Computed values

Calculations on the reaction AlCl3(g) → AlCl2* + Cl* (dissociative adsorption; AlCl2 goes to the Al adatom and Cl to the Al rest atom) at an adatom and the nearest rest atom (bare Al and bare Al) on clean AlN(0001)-2×2 with Al adatoms (1.00 nm² cell) with rev-vdW-DF2//r²SCAN+rVV10 (remark: not checked against measurements; one fragment hasn't reached its own site; other bonds change too) yield an E_rxn (product vs. separated reactants) of -3.08 eV. With HSE06 hybrid DFT, we obtain for an N vacancy near the Si3N4/polar-GaN interfaces (2.2 Å into the amorphous Si3N4 from interface 2, the N face, (000-1), of GaN against Si3N4, at a site bonded to 3 Si, Fermi level at the VBM of GaN, against N2 molecules) (remark: one site in one model; its rebonding leaves an atom further out short of a bond; not converged with the cell's size; not checked against measurements) a defect formation energy in charge state +2 of -2.34 eV. With r2SCAN meta-GGA, we obtain for an extra Pd atom in amorphous Si3N4 (charge -1, Fermi level at mid-gap, mean over cells' lowest sites) (remark: not checked against measurements; a learned potential made the glass; the guest binds to a flaw of the glass in some cells; charge or spin leaves the guest in some cells; the glass settled further in some cells) a formation energy in the Pd-rich limit (bulk Pd reference) of 1.68 eV and a solution energy relative to a free Pd atom of -2.42 eV. Calculations on the reaction Ni(Me-amd)2* → Ni(Me-amd)* + Me-amd* on Al-terminated NiAl(100) (Me-amd: N,N'-dimethylacetamidinate) with rev-vdW-DF2 (remark: this method missed its lab check) yield an activation barrier relative to the adsorbed reactant of 0.22 eV and a transition-state energy relative to the gas-phase reactant of -6.10 eV.